{"formula": "elementary step AlH3Cl* + Rh(CO)2* → RhH(CO)2* + AlH2Cl* on Al/Rh-terminated RhAl(110)", "xc": "harmonic transition-state theory on optB88-vdW//rev-vdW-DF2", "remark": "the same calculation in rev-vdW-DF2 missed its lab check on barriers; the saddle has no imaginary mode on a rigid slab", "log10 k_fwd (s⁻¹ per site, unit coverages) at 200 °C": 2.0, "log10 k_fwd (s⁻¹ per site, unit coverages) at 300 °C": 4.0, "log10 k_fwd (s⁻¹ per site, unit coverages) at 400 °C": 5.3, "log10 kb (s⁻¹ per site, unit coverages) at 300 °C": 2.9}